Calculated properties

(101)-oriented alpha-cristobalite SiO₂ with 4.9 Q3 Si-OH surface sites per nm², band of the O-H stretch of hydrogen-bonded OH bonded to Hf and Si (one mode per cell) at the reacting site before the step O-HfI3* + H → O-HfI2* + HI (earlier: HfI4 binds at O-H and loses I as HI), 1.6 nm² cell | rev-vdW-DF2 | mean length of the stretching bonds: 0.992 Å